[PBEsol] zincblende AlAs (F-43m), +1% biaxial strain parallel to (111): computed band gap = 1.3 eV; vs observed: unstrained AlAs (zincblende, F-43m): band gap = 2.15 eV (300 K, indirect)
[HSE06] hexagonal BaCd₅ (P6/mmm), lattice fixed to that of BaAg₅: computed band gap = 0.0 eV
[TASK] Zn3Pb3Se5Te (P3m1), on the lattice of Zn3Hg3Se5Te: computed band gap = 1.3 eV
[r2SCAN] rhombohedral ordered Ga₀.₅Al₀.₅N (R3m): computed band gap = 3.2 eV
[r2SCAN+D4] trigonal CdHg₄Zn₃S₈ (P3m1): computed band gap = 0.5 eV
[DSH+SOC] ZnS (R3m), on the lattice of ZnSe: computed band gap = 3.3 eV; vs observed: unstrained ZnS (phase not stated): band gap = 3.54 eV (300 K, direct)
[r2SCAN] rhombohedral InAl₃BAs₅ (R3m): computed band gap = 0.0 eV
[HSE06] GaAl2AsBi2 (P3m1), on the lattice of GaAl2AsSb2: computed band gap = 0.0 eV